Computed values

| crystal | system | functional | remark | nuclear quadrupole coupling constant C_Q of ⁷¹Ga [MHz] |
|---|---|---|---|---|
| low-density amorphous InGaZnO4 (5.53 g/cm³) | Ga atom (bonded to 4 O at 1.84 to 1.92 Å), defect-free, quenched sample 7 | LAK on r2SCAN geometries | such values missed their lab check; a learned potential made the glass; the sign means little, as η is near 1 | 12.1 |